First-principles data

Q: What does PBEsol give for ordered Zn0.4Hg0.6Te (space group I-4m2)?
A: The atomic volume is 31.7 Å^3/atom.

Q: What does N12 give for MgV3N (space group Pm-3m)?
A: The direction-averaged ω_p is 3.424 eV, the ρ_0λ averaged over transport directions is 7.430 10⁻¹⁶ Ω m², the ν_H is 0.404, the polycrystalline longitudinal sound velocity is 6.858 km s⁻¹, the polycrystalline shear wave velocity is 2.758 km s⁻¹ and the elastic Debye temperature θ_D is 402.0 K.

Task: estimate the r2SCAN result for ordered Na0.75Li0.25Cl (space group Imm2).
Answer: orientationally averaged electronic relative permittivity ε_r,∞ 2.196 and static refractive index n(0) averaged over directions 1.482

Q: What does rigid-ion Morse (force field) give for ordered Mg0.5Zn0.5O (space group R3m) (-2% biaxial strain in the (0001) plane)?
A: The E_strained − E_unstrained is 7.154 meV/atom and the mean in-plane stress (negative in compression) is -4.918 GPa.

Q: What does SevenNet-l3i5 (machine-learned potential) give for BaAgCuZn (space group R3m)?
A: The lowest optical phonon frequency at Γ (imaginary shown as negative) is 52.68 cm⁻¹.

Task: estimate the MACE-MPA-0 (machine-learned potential) result for CaAuZn2Ge (space group I4mm).
Answer: Voigt–Reuss–Hill shear modulus 25.17 GPa, E_VRH 67.10 GPa, single-crystal elastic constant C11 90.57 GPa, single-crystal elastic constant C12 41.38 GPa, single-crystal elastic constant C13 59.28 GPa and single-crystal elastic constant C33 118.1 GPa

Q: What does PBEsol give for TaMoPt2 (space group Cmmm)?
A: The atomic volume is 15.4 Å^3/atom.

Task: estimate the PBEsol result for PdCuZn2 (space group Pmmn).
Answer: incompressibility 150 GPa

Task: estimate the r2SCAN result for TiCuPtAl (space group F-43m).
Answer: electronic density of states near the Fermi level (within about 0.2 eV) 0.373 states/eV per atom and average v_F 2.710 10⁵ m/s

Q: What does HSE06 give for Ga7AlN5As3 (space group P3m1) (-3% biaxial strain in the (0001) plane)?
A: The electronic density of states near the Fermi level (within about 0.4 eV) is 0.058 states/eV per atom, the E_strained − E_unstrained is 23.54 meV/atom and the mean in-plane stress (negative in compression) is -8.813 GPa.

Q: What does PET-MAD-S 1.6 (machine-learned potential) give for Hf2Ti3ZrN6 (space group P-3m1) (remark: without LO-TO splitting)?
A: The maximum zone-center phonon frequency (no LO-TO splitting) is 557 cm⁻¹.

Q: What does HISS give for In2AlN2P (space group P3m1)?
A: The electronic density of states near the Fermi level (within about 0.4 eV) is 0.024 states/eV per atom.

Q: What does BLYP give for LaPd2Ga3 (space group P6/mmm) (on the lattice of LaCu2Ga3)?
A: The calculated band gap E_g is 0.00 eV.

Q: What does LDA give for Ca3Ga2As4 (space group C2/c) (remark: doubtful: it includes the strain energy of another functional's geometry)?
A: The formation enthalpy is -0.87 eV/atom.

Q: What does r2SCAN give for IrAsTe (space group Pmn21) (-1% biaxial strain in the (100) plane)?
A: The cell parameter a is 3.966 Å, the unit cell dimension b is 5.016 Å, the c-axis lattice parameter is 6.148 Å, the ρ_calc is 10.72 g/cm³, the average distance from each atom to its closest neighbor is 2.511 Å and the distance from arsenic to the closest atom in its first coordination shell is 2.465 Å.
Experimentally, unstrained IrAsTe (pyrite-type derivative) has a density of 11.19 g/cm³ (298 K, X-ray density).

Task: estimate the HSE06 result for Rb2LiSb (space group Cmcm).
Answer: ρ_calc 3.138 g/cm³, average distance from each atom to its closest neighbor 3.201 Å, cell parameter a 11.09 Å, unit cell dimension b 8.783 Å, c-axis lattice parameter 6.513 Å and mean interatomic distance between antimony and its 2 nearest neighbouring atoms 2.682 Å

Q: What does SevenNet-0 (machine-learned potential) give for V4ZnC2Sb (space group P-6m2)?
A: The atomic volume is 12.7 Å^3/atom.

Task: estimate the vdW-DF-cx result for Co4Ni2AlIn5 (space group I4/mmm).
Answer: formation enthalpy 0.01 eV/atom

Task: estimate the HSE06 result for LaNi4Ag (space group F-43m) (remark: doubtful: it includes the strain energy of another functional's geometry).
Answer: formation enthalpy -0.13 eV/atom

Task: estimate the PBEsol result for perovskite Ti3AlC (remark: without LO-TO splitting).
Answer: maximum zone-center phonon frequency (no LO-TO splitting) 709 cm⁻¹

Q: What does LDA give for YNi2Ge (space group P63/mmc) (remark: doubtful: it includes the strain energy of another functional's geometry)?
A: The formation enthalpy is -0.63 eV/atom.

Task: estimate the rVV10 result for SnGeSb2S5 (space group R3m).
Answer: lowest optical phonon frequency at Γ (imaginary shown as negative) 28.49 cm⁻¹

Task: estimate the HSE06 result for BaSrRhGe (space group R3m).
Answer: atomic volume 35.1 Å^3/atom

Q: What does SOGGA give for Zr2AgCd (space group P4/mmm)?
A: The formation enthalpy is -0.10 eV/atom.

Task: estimate the PBEsol result for TaV2MoO6 (space group R3) (at 7.5 GPa) (remark: doubtful: it relaxed to a cell whose proportions differ from the given one's by over 8%).
Answer: largest atomic spin magnetic moment 1.466 Bohr magnetons

Q: What does HSE03 give for YZrSn2 (space group Pm)?
A: The calculated band gap E_g is 0.00 eV.

Task: estimate the HSE06 result for Zr5Mo (space group C2/m) (-1.2% biaxial strain in the (001) plane).
Answer: atomic volume 21.6 Å^3/atom

Q: What does PBEsol+DMFT give for Sc2Co2MnCuGe4 (space group C222)?
A: The calculated band gap E_g is 0.00 eV.

Q: What does LDA give for GaAs (space group P63/mmc) (on the lattice of AlAs)?
A: The electronic density of states near the Fermi level (within about 0.2 eV) is 0.406 states/eV per atom and the average v_F is 8.226 10⁵ m/s.

Task: estimate the HSE06 result for Li5AlO4 (space group P2/m).
Answer: ρ_calc 2.697 g/cm³, average distance from each atom to its closest neighbor 1.857 Å, cell parameter a 4.969 Å, unit cell dimension b 3.014 Å, c-axis lattice parameter 5.170 Å and conventional unit cell angle β 92.23 deg
Measurements on Li5AlO4 (phase not stated) find a density of 2.22 g/cm³.

Task: estimate the HSE06 result for Pt3IrSi2 (space group Cm).
Answer: electronic density of states near the Fermi level (within about 0.2 eV) 0.134 states/eV per atom

Q: What does r²SCAN+D3(BJ) give for rhombohedral Sb2Te3 (space group R-3m) (+1.2% shear strain between [11-20] and [0001])?
A: The E_strained − E_unstrained is 0.306 meV/atom and the τ_shear is 0.250 GPa.